First-principles data

* tetragonal ordered K<sub>0.5</sub>Rb<sub>1.5</sub>PtH<sub>2</sub> (P-4m2), -1.6% uniaxial strain along [100]: PBEsol calculated smallest direct gap 1.837 eV